First-principles data

| formula | symmetry | functional | result |
|---|---|---|---|
| CrRb$_{3}$F$_{7}$ | P4/mbm | r2SCAN+U | heat of formation -2.96 eV/atom |
| Ca2MnIr2 | C2/c | r²SCAN | Mn 3d orbital occupancy per atom 5.6; Mn 3d-band center vs. E$_{F}$ (occupied states) -2.98 eV; Ir 5d orbital occupancy per atom 8.5; Ir 5d-band center vs. E$_{F}$ (occupied states) -2.45 eV |
| ordered In$_{0.5}$Ga$_{0.5}$CrO$_{3}$ | R3 | r2SCAN+U | Curie transition temperature 35 K; mean-field ordering temperature 52 K; Curie–Weiss temperature 52 K; magnon bandwidth W 20 meV; spin-wave stiffness 18 meV Å²; exchange constant A 0.41 pJ/m |
| MgSi16O32 | P2/m | r2SCAN shifted to the HSE06 gap | refractive index at 589 nm for light polarized at 30° to a 1.55; n (E ∥ b, λ = 589 nm) 1.55; index of refraction at 589 nm for light polarized 30° from the c-axis 1.57 |
| Al$_{2}$ZnRh | I-4m2 | r²SCAN | heat of formation -0.57 eV/atom |
| PuCu$_{2}$Sr$_{2}$S$_{5}$ | C2/m | r²SCAN | Cu 3d orbital occupancy per atom 9.7; centre of gravity of the occupied Cu 3d states with respect to the top of the valence band -2.19 eV; Pu 6d orbital occupancy per atom 2.5; Pu 5f orbital occupancy per atom 5.1; centre of gravity of the occupied Pu 5f states with respect to the top of the valence band -1.60 eV; S 3p orbital occupancy per atom 4.9 |
| HfNb3 | Immm | r²SCAN | real permittivity ε′ at 633 nm -8.1; imaginary permittivity ε″ at 633 nm 13 |
| Zn$_{2}$Na$_{2}$KF$_{7}$ | I4/mmm | HSE06 | calculated E$_{g}$ 6.44 eV |
| Ba3Au2Ge2 | Immm | HSE06 | calculated E$_{g}$ 0.00 eV |
| GaAu$_{3}$ | I4/mcm | r²SCAN | distance between the nearest gold and gallium atoms 2.65 Å |
| YErCBr$_{2}$ | P3m1 | r2SCAN+rVV10 | energy offset between the first and second valence bands 0.00 eV |
| C18H8N2 | P21/c | r2SCAN+rVV10 | zz component of the N electric-field-gradient tensor in its principal axis system -10.1 ×10²¹ V/m²; nitrogen electric field gradient (EFG) asymmetry parameter 0.36; modulus of the nitrogen nuclear quadrupole coupling e²Qq/h 4.97 MHz; highest NQR transition frequency for N 4.18 MHz |
| Ce2YN3 | Immm | r²SCAN | unscreened Drude plasma energy 2.99 eV; lowest-energy plasmon 12.76 eV; absorptance averaged over the solar spectrum in the opaque limit 66 %; T$_{vis}$ of a 10 nm film 48 %; bandwidth of hyperbolic dispersion 0.00 eV; average imaginary part of the interband relative permittivity (800–2500 nm) 7.7 |
| FeTi$_{2}$B$_{2}$ | Cmmm | r²SCAN | modulus of elasticity in shear 157 GPa; Young's modulus 365 GPa; Poisson's ratio 0.16; volumetric mass density 5.51 g/cm3; modulus of hydrostatic compression 180 GPa; elastic anisotropy (universal index) 0.31 |
| CsUPuO6 | Imma | r²SCAN | conduction-band density-of-states effective mass 13 m_0; conduction-band effective DOS at 300 K 1.2e+21 cm⁻³; gap to the next-higher conduction band in the same spin channel 0.00 eV; energy separation to the opposite-spin conduction band minimum 0.32 eV; m$_{h}$* 5.6 m_0; density-of-states mass m$_{d}$* for holes 5.3 m_0 |
| In$_{2}$MgLa$_{3}$ | P4/mmm | r²SCAN | perceptual lightness L* 81; CIE a* -4; b* (CIELAB color) 2; CIELAB chroma 5 |
| Al$_{6}$RhMg$_{2}$ | P-3m1 | r²SCAN | mean Bader effective charge Q$_{B}$ of Mg 1.58 e; mean Bader effective charge Q$_{B}$ of Rh -4.25 e; mean Bader effective charge Q$_{B}$ of Al 0.18 e |
| Pd$_{4}$La$_{3}$Si$_{4}$ | Immm | r²SCAN | mean La Bader volume 21.6 Å3; mean Pd Bader volume 21.6 Å3; mean Si Bader volume 18.7 Å3 |
| SnMg$_{2}$S$_{4}$ | P4$_{1}$22 | r²SCAN | average volume per atom 21.6 Å^3/atom |
| C$_{10}$H$_{16}$N$_{2}$O$_{7}$ | P1 | HSE06 | calculated E$_{g}$ 4.14 eV |
| Ga$_{2}$MnS$_{4}$ | Pm | r²SCAN | mean Mn Bader volume 13.8 Å3; mean Ga Bader volume 12.6 Å3; mean S Bader volume 28.5 Å3 |
| V$_{2}$O$_{5}$ | Pbam | r²SCAN | stiffness matrix element C$_{44}$ 40.7 GPa; stiffness matrix element C$_{55}$ 8.7 GPa; stiffness matrix element C$_{66}$ 42.7 GPa |
| Al$_{4}$Au$_{2}$YSi | P4/nmm | r²SCAN | unscreened Drude plasma energy 4.30 eV; lowest bare plasma energy over all polarisations 3.85 eV; lowest-energy plasmon 15.12 eV; absorptance averaged over the solar spectrum in the opaque limit 44 %; T$_{vis}$ of a 10 nm film 21 %; bandwidth of hyperbolic dispersion 0.00 eV |
| Fe$_{3}$SbP$_{4}$O$_{16}$ | Pm | r2SCAN+U | mean Fe Bader volume 8.8 Å3; mean Sb Bader volume 12.6 Å3; mean P Bader volume 2.8 Å3; mean O Bader volume 15.0 Å3 |
| Zn$_{3}$Cu$_{2}$Mg$_{4}$ | C2/m | r²SCAN | stiffness matrix element C$_{46}$ -20.3 GPa |
| Cr$_{2}$MnK$_{2}$Se$_{6}$ | C2/m | r2SCAN+rVV10 shifted to the HSE06 gap | 589 nm index of refraction with vibration direction nearly normal to (001) 2.82; refractive index at 589 nm for light polarized at 6° to a 3.18; n (E ∥ b, λ = 589 nm) 3.30 |
| Au$_{9}$PtPd$_{2}$ | P4/mmm | r²SCAN | heat of formation -0.05 eV/atom |
| Rb4HgAs2 | R-3m | r2SCAN+rVV10 | stiffness matrix element C$_{11}$ 26.5 GPa; stiffness matrix element C$_{12}$ 10.5 GPa; stiffness matrix element C$_{13}$ 7.9 GPa; stiffness matrix element C$_{33}$ 37.0 GPa; stiffness matrix element C$_{44}$ 4.2 GPa; stiffness matrix element C$_{14}$ -0.8 GPa |
| NiPrSi$_{2}$ | Cmcm | r²SCAN | resistivity–mean free path product along the worst axis 22.4 ×10⁻¹⁶ Ω m² |
| BiMnNbO5 | P-1 | r2SCAN+U | average on-site plus induced spin moment μ$_{s}$ per Mn 5 μ_B |
| NbCrBiO$_{6}$ | Cmm2 | r2SCAN+U | mean Bader effective charge Q$_{B}$ of Bi 2.33 e; mean Bader effective charge Q$_{B}$ of Cr 1.94 e; mean Bader effective charge Q$_{B}$ of Nb 2.86 e; mean Bader effective charge Q$_{B}$ of O -1.19 e |
| NbCo$_{3}$O$_{8}$ | Cc | r2SCAN+U | stiffness matrix element C$_{11}$ 263 GPa; stiffness matrix element C$_{12}$ 101 GPa; stiffness matrix element C$_{13}$ 90.8 GPa; stiffness matrix element C$_{22}$ 261 GPa; stiffness matrix element C$_{23}$ 85.8 GPa; stiffness matrix element C$_{33}$ 207 GPa |